Simulation summary

TS1 for Zn–S cleavage by HF in the ZnS cluster model Zn(OH)(H2O)2-SH in aqueous solution, 3 further explicit waters, etchant at 1 mol/L, a path on which the metal first binds the new group; at this point: Zn-F forms; B3LYP-D4/C-PCM; Zn–S_LG distance (LG: leaving group) 2.335 Å; imaginary frequency (absolute value) 94 1/cm; d(Zn–F) of the forming bond 2.336 Å; angle between the forming bond and the leaving-group bond 168 deg